Calculated properties

## V2TaNb2C5 (space group C2/m), (110) surface, 11.6 Å film
SG4 results
remark: doubtful: it includes the strain energy of another functional's geometry
surface formation energy: 3.4 J/m²

## Ca2CuGe2 (010) (space group C2/m), 8.6-Å-thick slab
hybrid DFT (HSE06) results
remark: doubtful: it includes the strain energy of another functional's geometry
surface formation energy: 1.1 J/m²

## Ir5CuAl4 (110) (space group P4/mmm), 8.4-Å-thick slab
SevenNet-0 (machine-learned potential) results
surface formation energy: 1.8 J/m²

## TiRu2Pt2Al3 (110) (space group P4mm), 6.5-Å-thick slab
PET-OMat-S (machine-learned potential) results
surface formation energy: 1.6 J/m²

## half-Heusler ZrNiGe (110), 6.2-Å-thick slab
r2SCAN+rVV10 results
surface formation energy: 2.5 J/m²

## Ca2Rh2Zn (100) (space group C2/c), 14.1-Å-thick slab
DFT (r2SCAN) results
surface formation energy: 1.1 J/m²

## Ti2Cr (101) (space group I4/mmm), 5.8-Å-thick slab
DFT (r2SCAN) results
surface formation energy: 2.5 J/m²

## Mg2Rh (110) (space group I4/mmm), 11.2-Å-thick slab
hybrid DFT (HSE06) results
remark: doubtful: it includes the strain energy of another functional's geometry
surface formation energy: 1.4 J/m²

## ordered InP0.4Sb0.6 (010) (space group Immm), 5.8-Å-thick slab
SevenNet-l3i5 (machine-learned potential) results
surface formation energy: 0.2 J/m²

## Co3Cu (110) (space group P4/mmm), 7.0-Å-thick slab
PET-OMat-S (machine-learned potential) results
surface formation energy: 2.3 J/m²

## MgCo5Ga4 (110) (space group P4/mmm), 8.1-Å-thick slab
HISS results
remark: doubtful: it includes the strain energy of another functional's geometry
surface formation energy: -0.6 J/m²

## orthorhombic gersdorffite (NiAsS), (100) surface plane, 8.4-Å-thick slab
DFT (r2SCAN) results
surface formation energy: 0.5 J/m²

## TiW3 (space group Fm-3m), (110) surface, 6.7 Å film
hybrid DFT (HSE06) results
remark: doubtful: it includes the strain energy of another functional's geometry
surface formation energy: 3.3 J/m²

## KCuO2 (100) (space group Cmcm), 11.2-Å-thick slab
DFT-PBEsol results
surface formation energy: 0.3 J/m²

## C14 Mg2Lu (10-10), 5.1-Å-thick slab
DFT-PBEsol results
surface formation energy: 1.0 J/m²

## Mn2IrN (11-20) (space group P-6m2), 4.0-Å-thick slab
DFT (LDA) results
remark: doubtful: it includes the strain energy of another functional's geometry
surface formation energy: 4.2 J/m²

## Hf4Pd (space group I4/mmm), (110) surface, 9.0 Å film
DFT (r2SCAN) results
surface formation energy: 1.8 J/m²

## CsCuSe (100) (space group Cmcm), 5.4-Å-thick slab
hybrid DFT (HSE06) results
surface formation energy: 0.2 J/m²

## Nb4InTe4Se4 (space group F-43m), (001) surface, 11.0 Å film
PET-MAD-S 1.6 (machine-learned potential) results
surface formation energy: 0.2 J/m²

## ordered Ba0.5Ca0.5F (10-10) (space group R-3m), 11.3-Å-thick slab
hybrid DFT (HSE06) results
remark: doubtful: it includes the strain energy of another functional's geometry
surface formation energy: 0.5 J/m²

## V2MoCr (space group P4/mmm), (110) surface, 4.2 Å film
hybrid DFT (HSE06) results
remark: doubtful: it includes the strain energy of another functional's geometry
surface formation energy: 3.1 J/m²

## Pb6STe5 (space group P-3m1), (10-10) surface, 7.8 Å film
optPBE-vdW results
remark: doubtful: it includes the strain energy of another functional's geometry
surface formation energy: 0.4 J/m²

## Pd2AsSe (001) (space group P21/c), 5.7-Å-thick slab
hybrid DFT (HSE06) results
remark: doubtful: it includes the strain energy of another functional's geometry
surface formation energy: 0.7 J/m²

## ZrAu2 (100) (space group I4/mmm), 8.9-Å-thick slab
BEEF-vdW results
remark: doubtful: it includes the strain energy of another functional's geometry
surface formation energy: 1.7 J/m²